{"formula": "monoclinic Hf5C4N", "sg": "#12", "xc": "DFT-r2SCAN", "formation energy [eV/atom]": -1.34}
{"formula": "CdI2 (cadmium diiodide)", "case": "Te-on-I substitution in a sheet, 1 in every 24 substituted", "xc": "DFT-HSE06", "electron affinity [eV]": 6.00}
{"formula": "(11-20) rhombohedral AlAgAu4Mg2 surface", "sg": "#166", "case": "11.4 Å thick", "xc": "HSEsol", "work function [eV]": 4.47}
{"formula": "(100) tetragonal GaPd2CaGe surface", "sg": "#129", "case": "8.3 Å thick", "xc": "r²SCAN+rVV10+SOC", "remark": "doubtful: it includes the strain energy of another functional's geometry", "surface energy [J/m2]": 1.27}